Calculated properties

F⁻ production by DEA to gas-phase RhFCl₂ with RhCl₂ as the neutral fragment was studied in r2SCAN-D4//ωB97X-D3(BJ) (remark: not checked against measurements), where its thermodynamic energy threshold E_thr at 0 K equals 0.05 eV. Within optB88-vdW//rev-vdW-DF2, the reaction Rh(CH2CHCH2)(CO)2(g) + 1/2 CH3OH(g) → Rh(s) + CH3CHCH2(g) + 1/2 HCHO(g) + 2 CO(g) (remark: this method missed its lab check, putting depositions too far uphill) is found to have an electronic reaction energy ΔE_r of 1.18 eV, a Gibbs free energy change at 200 °C for gaseous reactants and products each at 1 bar of -0.32 eV, a Gibbs free energy change at 300 °C for gaseous reactants and products each at 1 bar of -0.60 eV and a Gibbs free energy change at 400 °C for gaseous reactants and products each at 1 bar of -0.87 eV. Within DFT (PBEsol), tetragonal (P42/nmc) HfO2 with Lu on 18.8% of the cation sites and compensating vacancies on 4.69% of the O sites (stress-free, one quasi-random Hf26Lu6O61 cell) (remark: not checked against measurements; the tetragonal cell is distorted, and is tetragonal only on average; nearer to cubic than to tetragonal) is found to have an average high-frequency dielectric constant ε_∞ of 4.99. MoO2Br2 adsorbed on a full inhibitor layer of (dimethylamino)trimethylsilane (bound by SiMe3(NMe2) + H* → SiC3H9* + C2H7N; 2.8 per nm²) on non-crystalline SiO₂ with 4.1 surface OH groups per square nanometer (1.45 nm² slab cell, gas phase at 10 Pa) was studied in transition-state theory on optB88-vdW//r2SCAN+rVV10 (remark: not checked against measurements; one patch of a glass that a learned potential made; the slab has a lower form; with estimated vibrations), where its log10 of the equilibrium fractional coverage by the intact molecule at 400 °C, ignoring reactions equals -9.6. Within ωB97M-V//r2SCAN+rVV10, the reaction Hf* + 4 Cl* + 2 HBr(g) → Hf vacancy + HfCl2Br2(g) + 2 HCl(g) at a top Hf atom (originally bonded to 4 O and 3 Cl) on m-HfO₂(1̄11) chlorinated to 9.2 Cl per nm² (1.31 nm² slab cell) (remark: r2SCAN+rVV10 missed its lab check on which materials etch; includes the strain of a crowded layer; may include a rearrangement of the surface) is found to have a total reaction energy per atom removed of 1.78 eV. Within r2SCAN on HSE06 geometries, a silicon–nitrogen divacancy in β-trisilicon tetranitride (charge 0, spin 1/2, on the N site with 3 Si at a mean 1.73 Å, about Cs symmetry, nucleus: Si with 4 N at 1.62 to 1.78 Å, 3.39 Å from the atom with the most spin, mean of 2 alike) (remark: the isotropic part lacks core polarization) is found to have a Fermi-contact hyperfine coupling a for silicon-29 of 4.89 MHz and a ²⁹Si anisotropic HFCC A_aniso (A∥ = A_iso + 2A_aniso) of -0.36 MHz. Within RPBE//rev-vdW-DF2, the reaction CH3CHCHC* → CH2CHCHC* + H* on Si-terminated ZrSi2(021) (axes c < a < b) (remark: not checked against measurements) is found to have a ΔE_rxn (species adsorbed separately) of -0.14 eV. Within r2SCAN meta-GGA, Ru self-diffusion along the Σ13 (31-40)[0001] symmetric tilt grain boundary in hcp Ru (remark: this method missed its lab check; may depend on the cell's width) is found to have an activation energy in the easiest direction minus the bulk value of -2.76 eV. Within r2SCAN+rVV10, the reaction NH3(g) + CH3* → NH2* + CH4(g) (exchange with a surface group; the molecule's H atom bonds to the surface group's C atom, and the rest of the molecule stays on the surface) at a surface In atom next to Ga on otherwise H-terminated GaN(0001) (75% H coverage of the top-layer atoms, H bonded to a neighbouring Ga, lateral cell area 1.05 nm²) is found to have a d(H–C) at the TS (bond formed) of 1.29 Å, a d(N–H) at the TS (bond cleaved) of 1.54 Å, a d(In–C) at the TS (bond cleaved) of 2.38 Å and a lower bound on the imaginary frequency of the transition state of 957 cm^-1. Within DFT (PBEsol), LuZn₃ (space group Pnma) (r²SCAN meta-GGA geometry, axes labelled c, a, b from longest to shortest) is found to have a ⟨v_F⟩ of 5.28 ×10⁵ m/s. PtO* → Pt* + O* on Pt(111) was studied in harmonic transition-state theory on r2SCAN+rVV10//rev-vdW-DF2 (remark: the same calculation in rev-vdW-DF2 missed its lab check on barriers; the barrier may be far too high, as the path may not begin at the reactant's lowest pose), where its 200 °C forward rate constant, log10(k/s⁻¹) equals 5.7, its 300 °C forward rate constant, log10(k/s⁻¹) equals 6.8, its 400 °C forward rate constant, log10(k/s⁻¹) equals 7.6 and its base-10 logarithm of the per-site reverse rate constant in s⁻¹ at 300 °C and unit coverages equals 5.2. Within r2SCAN on r2SCAN+rVV10 geometries, a Si atom (bonded to N and 3 C) of gaseous aminotrimethylsilane (SiMe3(NH2)) (isolated gas-phase molecule) is found to have a Bader charge on Si in the ground state of 2.88 e and an atoms-in-molecules (AIM) charge on Si with the core vacancy present and its charge counted of 2.20 e. Within PBEsol ΔSCF on r2SCAN+rVV10 geometries, a surface Co atom (bonded to 6 Si, and to C and Al of the adsorbate; 0.1 Å below the adsorbate-free surface's top heavy atom) beside intact adsorbed AlMe3 on Si-terminated bare CoSi₂(111) surface (outermost trilayer Si-Co-Si) (adsorbed at an areal density of 0.91/nm²) (remark: its lab check passed, but had no case like this; at best metastable, as a reacted form is lower) is found to have an E_B(Co 2p3/2) − E_B(substrate Co 2p3/2) of -0.15 eV. e + BH(NH₃) → NH₃ + BH+ + 2e (dissociative ionization, gas phase) was studied in ωB97M-V//ωB97X-D3(BJ) (remark: not checked against measurements; a ground state's spin is unsure), where its thermodynamic energy threshold E_thr at 0 K equals 10.41 eV. A Co interstitial defect in corundum (aluminum(III) oxide) (spin-polarized, total moment 3 μB at charge state +2 and 2 μB at charge state +1) was studied in HISS (remark: such values missed their lab check), where its E_em^vert (e⁻ capture, initial q = +2) equals 3.90 eV, its vertical photoionisation energy for electron release from charge state +1 equals 6.54 eV, its E_em^vert (h⁺ capture, initial q = +1) equals 2.90 eV and its vertical excitation energy from the VBM to the defect level, initial charge state +2 equals 5.54 eV. The band of the symmetric C-H stretch of CH2 bonded to C and N (one mode per cell) at the reacting site after the step Si-H* + Hf(NEtMe)4 → Si-Hf(NEtMe)3* + HNEtMe on 2×1-reconstructed (100) face of silicon with one hydrogen atom chemisorbed on every dimer atom (1.2 nm² per periodic cell) was studied in r2SCAN+rVV10 (remark: the product may have lower forms), where its average bond length for the stretching mode equals 1.108 Å and its bond-parallel Cartesian force constant k_∥ between the two bonded atoms equals 25.8 eV/Å². heavily Mo-doped ZnO (P6₃mc) at a doping level of 8.8×10²⁰ cm⁻³ (2.08% of Zn replaced) (periodic charge-neutral doping, pristine r2SCAN lattice constants, SOC not included) was studied in LAK on r2SCAN geometries (remark: not checked against measurements; the Fermi level is uncertain), where its Fermi level position above the CBM equals 1.403 eV. Within r2SCAN on HSE06 geometries, a vacancy of O in alpha-quartz GeO2 (space group P3121) (charge +1, spin 1/2, about C1 symmetry, nucleus: Ge with 4 O at 1.70 to 1.92 Å, part of the defect, 4.39 Å from the atom with the most spin) (remark: this charge is never the stable one; the isotropic part lacks core polarization) is found to have an isotropic hyperfine coupling A_iso of the ⁷³Ge nucleus of -0.26 MHz and a ⁷³Ge axial hyperfine parameter b (defined by A∥ = a + 2b) of -0.04 MHz. Within B2GP-PLYP-D3(BJ)//ωB97X-D3(BJ), the gas-phase dissociative electron attachment e⁻ + Sb(OEt)3 → Sb(OEt)2⁻ + OEt (remark: not checked against measurements; a structure keeps a stray imaginary mode) is found to have a thermodynamic energy threshold E_thr at 0 K of 2.11 eV. An O atom (bonded to 2 Ga and 1 Zn at 1.84 to 2.03 Å) in InGaZnO₄ quenched into the amorphous state at 270 K ps⁻¹ (defect-free, melt-quenched sample 6) was studied in r2SCAN meta-GGA (remark: such values missed their lab check; a learned potential made the glass), where its oxygen-17 quadrupolar coupling C_Q equals 5.32 MHz and its electric field gradient asymmetry parameter equals 0.28. the F-decorated bcc Mo Σ11(332)[11̄0] symmetric tilt GB (interstitial solute, N/A = 1.07 nm⁻²) was studied in LAK + Landauer transport (remark: the same calculation in r2SCAN missed its lab check on pure metals' clean boundaries; may not be converged), where its Δγ_GB (specific resistance change from the clean GB) equals 0.024 fΩ m², its Sharvin-corrected specific resistance equals 0.981 fΩ m², its mean reflection coefficient for electrons equals 53.2 % and its area-normalised Landauer conductance, G/A equals 0.5420 ×10¹⁵ S/m². dissociative electron capture by gaseous InOBr to give InO⁻ and atomic bromine was studied in CCSD(T)//ωB97X-D3(BJ) (remark: not checked against measurements), where its thermodynamic energy threshold E_thr at 0 K equals 0.41 eV. The reaction [C3H8N]* + HfCl4 → Cl* + [C3H8N]HfCl3* at a full inhibitor layer of trimethylamine (bound by NMe3 → C3H8N* + ½ H2; 3.4 per nm²) on bare W(110) (1.48 nm² cell) was studied in optB88-vdW//r2SCAN+rVV10 (remark: not checked against measurements; a product has no bond to the surface, and might desorb), where its ΔE_rxn (separated reactants → adsorbed products) equals -0.84 eV. Within r2SCAN meta-GGA, a freestanding nanowire (growth direction [001], diameter 0.79 nm) of titanium disilicide (space group Fddd) (axes chosen so that a < b < c, 30-atom Ti₁₀Si₂₀ repeat unit) (remark: this method missed its lab check on elements' work functions; partly reconstructed from the ideal cut; counted from a Fermi level inside its gap) is found to have a workfunction ϕ of 3.95 eV. A vacancy on Zn's site in wurtzite ZnO (space group P63mc) (charge -2, no free-carrier scattering, 1e20 defects/cm³) was studied in PBEsol (partly with r2SCAN force constants) + T-matrix and Boltzmann transport (remark: the same calculation in r2SCAN missed its lab check on dopants that give free carriers; the defect's scattering is probably a little low; a lower structure may have been missed; this charge state may not be the stable one; rough, as an atom is too loosely held to be harmonic), where its mean phonon-defect scattering rate τ⁻¹ at a frequency of 1.5 THz equals 37 ns⁻¹, its mean phonon-defect scattering rate τ⁻¹ at a frequency of 2 THz equals 44 ns⁻¹, its mean phonon-defect scattering rate τ⁻¹ at a frequency of 3 THz equals 84 ns⁻¹ and its mean phonon-defect scattering rate τ⁻¹ at a frequency of 4 THz equals 83 ns⁻¹. The reaction pyridine → C5H4N* + H* (by C-H scission) on disordered RuO₂ adlayer on Ru(0001) with surface OH coverage of 3.8 per nm² (model of native RuOx on Ru) (in-plane cell area 1.57 nm²) was studied in optB88-vdW//r2SCAN+rVV10 (remark: r2SCAN+rVV10 missed its lab check on barriers; includes a rearrangement of the surface; its electronic state is in doubt; one patch of a glass that a learned potential made), where its ΔE‡ (from the adsorbed state) equals 1.55 eV. Within PBE0-D3(BJ) on r2SCAN+rVV10 geometries, the reaction Si-H + H2 → Si-H + H2 of one molecule with one Si-H bond in Si₄₄N₆₂H₂₆ supercell representing amorphous SiN:H with 20 at% H (single representative site, d(Si–H) = 1.48 Å, attacked Si coordination: 1 H + 3 N, leaving H coordination: 1 Si) (remark: barely checked against measurements; the glass is a bond-switching model; other bonds change too; probably about 0.2 eV too low, to judge by coupled cluster on molecules) is found to have an E(TS) − E(free molecule) − E(empty glass) of 2.45 eV and a reaction barrier measured from the molecule's most stable state beside the bond of 2.54 eV. Within HSE06 on r2SCAN geometries, an O atom (bonded to 2 Ga and 1 Zn; 2.83 Å from the defect) at interstitial H (charge -1; as H on metal; nearest metals Ga at 1.6 Å, Ga at 2.4 Å, Zn at 2.4 Å, Ga at 2.8 Å and Zn at 2.9 Å) in amorphous In-Ga-Zn oxide (In:Ga:Zn = 1:3:2) (remark: such values missed their lab check; a learned potential made the glass; usually not the lowest form at this charge; includes a lasting rearrangement of the glass) is found to have an oxygen-17 quadrupolar coupling C_Q of 4.41 MHz. Within r2SCAN+rVV10, the short-circuited TiN(111)/Pca2_1-Hf₀.₅Zr₀.₅O₂(001)/TiN(111) heterostructure with each electrode terminated by its Ti plane (8 cation planes thick, ordered alloy, rock-salt TiN strained to fit the film, abrupt single-domain model, polarization counted from cubic fluorite, with 1 O added for each outermost cation at its top interface, polarized away from the top interface, planes counted from the interface that the polarization points away from) (remark: not checked against measurements; the film became distorted at an interface) is found to have a N(E_F) in cation plane 1 of 0.023 per eV per cation, a N(E_F) in cation plane 2 of 0.0014 per eV per cation, a N(E_F) in cation plane 3 of 0.00011 per eV per cation, a N(E_F) in cation plane 4 of 5.1e-05 per eV per cation, a N(E_F) in cation plane 5 of 0.00050 per eV per cation and a N(E_F) in cation plane 6 of 0.0075 per eV per cation. the surface reaction CH₂N_ads → CH₂_ads + N_ads on HfN(100) terminated by both Hf and N atoms was studied in r2SCAN+rVV10//rev-vdW-DF2 (remark: the same calculation in rev-vdW-DF2 missed its lab check; the program warned about an electronic state), where its activation barrier relative to the adsorbed reactant equals 1.50 eV. A B atom (bonded to 3 N at 1.44 Å; 5.1 Å into the h-BN from the interface) in a stack of h-BN on monolayer WSe2 was studied in HSE06 on HSE06+D3(BJ) geometries (remark: one small model of the interface), where its IAO-derived net atomic charge q(B) in the ground state equals 0.46 e. Within r2SCAN meta-GGA, amorphous indium zinc oxide (5:1 In:Zn) with one O replaced by F (charge -1, as a fluoride ion, with two electrons trapped near it, with F bonded to Zn at 2.03 Å, Zn at 2.18 Å, In at 2.44 Å, In at 2.47 Å) (remark: a learned potential made the glass; the ion has left its site, so it's more like an interstitial near a neutral vacancy; in a larger cell the conduction band may take its electrons) is found to have a highest harmonic LVM wavenumber of the defect in a rigid host of 346 cm^-1 and a net Bader charge of that fluorine atom of -0.81 e.